r²SCAN gives Ba₂Cd₃Bi₄ (1 1 0) in #64 a surface energy of 0.41 J/m².

r²SCAN predicts that cobalt distannide (1 0 1) in #140 has a surface energy of 0.72 J/m².